## vacuum-separated HfO2 (112) slab containing 8 cation planes and constructed from the tetragonal structure (space group P42/nmc), HCl adsorbed on both surfaces at 3 per 36 Å² each, indexed to lattice parameters 3.6, 3.6 and 5.2 Å
r²SCAN+rVV10 results
remark: the same calculation in HSE06 missed its lab check; it may have no barrier to the lower form; sensitive to the arrangement of H; only metastable; the k-mesh can miss a band edge
ionization energy from the bulk VBM at the surface with the higher vacuum level: 8.99 eV
IE from the bulk valence band edge (lower-E_vac face): 8.83 eV

## β-Ga2O3 (space group C2/m), Ca on Ga's site next to interstitial H, in its lowest form at each charge
HSEsol results
remark: the supercell may bias an open shell's anisotropy; not checked against measurements
min eig(Pij), elastic dipole tensor, q = +1, EF − E_VBM = 0 (positive for expansion): 6.1 eV
intermediate principal double-force moment of the defect (elastic dipole, positive = expansive), charge +1, Fermi level at the top of the valence band: 15.1 eV
maximum eigenvalue of the elastic dipole tensor Pij for q = +1 and EF = E_VBM (positive = expansive): 17.1 eV

## amorphous oxide with a metal composition of In:Ga:Zn = 3:2:1, O atom (bonded to 1 In and 2 Ga at 1.88 to 2.10 Å), no defects, quench #8
r²SCAN with semicore states results
remark: such values missed their lab check; a learned potential made the glass
¹⁷O NMR quadrupolar coupling parameter C_Q: 4.14 MHz

## TeO2 (amorphous), reaction Te-O + H2O → Te-OH + H-O of one molecule with one Te-O bond, attack on the Te of an TeO4 unit at one 2.13 Å bond chosen for a low saddle point, leaving O shared by 2 Te with a bridging angle of 112°
r²SCAN+rVV10 results
remark: barely checked against measurements; a learned potential made the glass; probably about 0.2 eV too low, to judge by coupled cluster on molecules; a higher saddle may lie on the way
TS energy (relative to the isolated molecule and bare glass): 0.05 eV

## atomic H adsorbed on Al-terminated γ-TiAl(110) precovered with 8.8 H per nm², 1.37 nm² cell
rev-vdW-DF2 results
shortest H-Al distance (adsorbate H, surface Al): 1.85 Å
shortest H-Ti distance (adsorbate H, surface Ti): 1.91 Å

## aqueous-phase reaction of OH⁻ with Ge(GeH3)(OH)2-GeH3 (Ge cluster model) that breaks the Ge-Ge bond, 2 extra explicit H2O, [etchant] = 1 M, associative pathway
LC-ωPBE-D3(BJ)/SMD//B3LYP-D4 results
remark: this method missed its lab check; ωB97M-V's barriers for Ge and SiGe are far above those from measured etch rates
activation free energy at 25 °C (largest rise from the reactants or any earlier minimum): 70.4 kJ/mol
decadic logarithm of the Eyring–Polanyi rate per bond in s⁻¹ at 25 °C with etchant at 1 mol dm⁻³: 0.5

## ZnO (space group P6_3mc), wurtzite-type, stretched along [2-1-13] with transverse and shear stresses relaxed to zero
r²SCAN results
small-strain Young's modulus: 119 GPa

## homogeneous gas reaction Si(CH3)4 + Cl → Si(CH2)(CH3)3 + HCl (abstraction by Cl)
transition-state theory with Eckart tunneling on PW6B95-D3(BJ)//ωB97X-D3(BJ) results
log10 rate constant (cm3 molecule-1 s-1, 100 °C, high-P limit): -9.4
log10 rate constant (cm3 molecule-1 s-1, 200 °C, high-P limit): -9.4
log10 rate constant (cm3 molecule-1 s-1, 300 °C, high-P limit): -9.4
log10 rate constant (cm3 molecule-1 s-1, 400 °C, high-P limit): -9.5

## Sb-substituted GaN (P63mc, N-site dopant fraction 1.39%, dopant density 6.1×10²⁰ cm⁻³), periodically repeated neutral dopants, lattice constants fixed at the undoped r2SCAN values, no SOC
r²SCAN results
remark: not checked against measurements
dopant-induced energy shift of the lowest-lying state split from the valence-band edge: -0.085 eV
VBM spectral weight (lowest split component): 77 %
Ev(doped) − Ev(undoped) for the second-lowest sublevel of the split edge: 0.718 eV
spectral weight w of the second-lowest-lying state split from the VB edge: 15 %

## Se-for-anion substituted P42/nmc HfO2, 3.12% of the anion sites, fully relaxed Hf32O62Se2 supercell
r²SCAN+rVV10 results
remark: not checked against measurements; the tetragonal cell is distorted, and is tetragonal only on average
shortest pseudocubic lattice parameter: 5.102 Å
intermediate pseudocubic lattice constant: 5.124 Å
longest edge of the pseudocubic cell: 5.264 Å

## uncovered (111) face of iridium, band of the rock of CH3 bonded to Si (the highest in wavenumber of 3 such; 3 modes per cell) at the reacting site before the step SiMe3* → SiMe2* + Me* (earlier: SiMe3(NMe2) dissociates at its bond to NMe2), 1.0 nm² supercell
r²SCAN+rVV10 results
remark: not checked against measurements
IR band intensity per simulation cell (electric field along the surface normal): 48 km/mol

## Ta at the Rh Σ3 (111)[1-10] symmetric tilt GB (fcc), area per solute atom of 0.75 nm²
GGA-PBEsol results
remark: the same calculation in r2SCAN missed its lab check
ΔE_seg for the most stable segregation site, bulk Rh substitutional reference (negative = attractive): -0.08 eV

## SiCl3N(C(CH3)(NCH3))(CH3)* → SiCl2N(C(CH3)(NCH3))(CH3)* + Cl* on the Co/Si-terminated CoSi2(110) surface
RPBE//rev-vdW-DF2 results
remark: not checked against measurements; a lower, chelated state may have been missed
reaction energy with each species adsorbed separately: -0.47 eV

## monoclinic ZrO2 (space group P2_1/c), Ir incorporated on the Zr sublattice (Ir_Zr), charge +3, spin 2, about C1 symmetry, nucleus: Zr with 7 O at 2.04 to 2.26 Å, 3.23 Å from the atom with the most spin
HSE06 results
remark: hardly checked against measurements for such a metal; the isotropic part is numerically unsure by about 3 MHz; the isotropic part lacks core polarization
a_iso(⁹¹Zr): -4.64 MHz

## gaseous SbCl2(NiPr2), name: dichloro(diisopropylamido)antimony
ωB97M-V without VV10//ωB97X-D3(BJ) results
remark: not checked against measurements
mean electronic polarisability at zero frequency: 22.3 Å³

## transition state of the gas-phase abstraction Co(EtCp)2 + CH3 → Co(cyclo[C(CH2CH2)CHCHCHCH])(EtCp) + CH4, S = 1 pathway
ωB97X-D3(BJ) results
abs(ν_imag): 1821 cm⁻¹
Hirshfeld partial charge summed over the first reactant's atoms: 0.02 e
net spin population on the first reactant fragment: 1.50